- Nb3Mo3CN5 (space group P3m1), Si substituting for C, 1 in 4: HSE06 hybrid DFT ΔE<sub>sub</sub> 4.17 eV
- ordered PbS<sub>0.75</sub>Se<sub>0.25</sub> (space group Cmmm, No. 65), substitutional As impurity at the S site (site 3 of 3), on 1 of 12 sublattice sites: DFT (PBEsol) ΔE<sub>sub</sub> 1.60 eV
- Sc2FePt (space group Fm-3m), neutral O interstitial, 32-atom cell: r2SCAN meta-GGA maximum change in position of a host atom 0.455 angstrom
- KRbSn2S3 (space group R-3m): MACE-MPA-0 (machine-learned potential) atomic volume 36.8 Å3/atom
- Ti<sub>2</sub>Al<sub>5</sub> (space group P-1, No. 2), neutral N interstitial defect, cell size N<sub>atoms</sub> = 28: HSEsol near-Fermi-level density of states (DOS, window half-width ≈ 0.4 eV) 0.393 states/eV per atom
- Pb5S2I6 (space group C2/m), sheet, 2 layers: rVV10 VBM depth below vacuum 5.98 eV
- hcp Sn (space group P63/mmc), (11-20) surface, 10.1 Å film: HSE06 hybrid DFT (remark: doubtful) near-Fermi-level density of states (DOS, window half-width ≈ 0.2 eV) 0.498 states/eV per atom
- K<sub>3</sub>NiO<sub>2</sub> (space group P4<sub>1</sub>2<sub>1</sub>2, No. 92), neutral O vacancy, cell size N<sub>atoms</sub> = 24: r2SCAN+rVV10 total spin moment per cell 4 Bohr magnetons, largest atomic spin magnetic moment 0.844 Bohr magnetons
- Sc2Au4ZnGa (space group R-3m), (11-20) surface, 6.9 Å film: HSE06 hybrid DFT (remark: doubtful) near-Fermi-level density of states (DOS, window half-width ≈ 0.2 eV) 0.370 states/eV per atom
- Ag<sub>2</sub>SiAs<sub>2</sub> (space group I-42d, No. 122), (1 1 0) slab, 7.2 Å thick film: sX-LDA VBM depth below vacuum 5.41 eV
- FeCo<sub>4</sub>Al<sub>3</sub> (space group P4/mmm, No. 123): DFT (PBEsol) unit-cell edge length a 2.826 angstrom, unit-cell edge length c 11.25 angstrom
- NiAuTe<sub>4</sub> (space group P2/m, No. 10), neutral Te vacancy (4-fold site), cell size N<sub>atoms</sub> = 24: r2SCAN+rVV10 near-Fermi-level density of states (DOS, window half-width ≈ 0.4 eV) 0.490 states/eV per atom
- LiNbO3-type zinc metatitanate (space group R3c, No. 161), substitutional Ca impurity at the Zn site, on 1 of 8 sublattice sites: HSE06 hybrid DFT (remark: doubtful: it includes the strain energy of another functional's geometry) ΔE<sub>sub</sub> -3.22 eV
- Ge2TeS6 (space group C2/m): r2SCAN+rVV10 atomic volume 21.5 Å3/atom
- SbH<sub>4</sub>I (space group P4/nmm, No. 129): LAK (remark: doubtful: it includes the strain energy of another functional's geometry) ΔH<sub>f</sub> 0.08 eV atom⁻¹
- MgY<sub>4</sub>Zn<sub>2</sub>Al (space group R-3m, No. 166), (10-10) slab, 4.4 Å thick film: HSEsol calculated VBM–CBM gap 0.00 eV
- Sc<sub>6</sub>IrCo<sub>5</sub> (space group Cmmm, No. 65), (0 1 0) slab, 13.1 Å thick film: DFT (PBEsol) specific surface energy 1.96 J m-2
- Pd2CuSn4 (space group C2/m): DFT (PBEsol) near-Fermi-level density of states (DOS, window half-width ≈ 0.4 eV) 0.376 states/eV per atom
- MgHf<sub>2</sub>Zr<sub>2</sub>N<sub>5</sub> (space group Cm, No. 8): r2SCAN meta-GGA theoretical density 9.149 g/cm^3, mean NN distance 2.224 angstrom, unit-cell edge length a 10.10 angstrom, lattice constant b 4.504 angstrom, unit-cell edge length c 7.144 angstrom, ∠(a, c) of the conventional cell 135.0 deg
- BaAg2Al2 (space group P4/nmm), (100) surface, 6.9 Å film: r2SCAN meta-GGA mean NN distance 2.768 angstrom, separation of the film's two opposite outermost atomic planes 4.900 angstrom, shortest interatomic contact 2.514 angstrom
- Ca<sub>5</sub>LaN<sub>4</sub> (space group C2/m, No. 12), (1 0 0) slab, 22.7 Å thick film: HSE06 hybrid DFT (remark: doubtful: it includes the strain energy of another functional's geometry) specific surface energy 0.59 J m-2
- MgRhSb (space group F-43m), (110) surface, 6.6 Å film: HISS near-Fermi-level density of states (DOS, window half-width ≈ 0.2 eV) 0.368 states/eV per atom
- HfZr<sub>2</sub>N (space group R-3m, No. 166): DFT (PBEsol) softest optical mode frequency at q = 0 (negative if unstable) 59.42 cm-1
- PdNi<sub>2</sub>Au<sub>3</sub>Sn<sub>6</sub> (space group P-3m1, No. 164): PET-OMat-S (machine-learned potential) atomic volume 20.8 Å3/atom